Task: estimate the r²SCAN+rVV10 result for Ca2MgSb2 (space group Pnma).
Answer: magnetic moment 0.00 μB per atom

Q: What does r2SCAN give for PbBiO(PO4) (space group P-1)?
A: The formation energy is -1.93 eV per atom.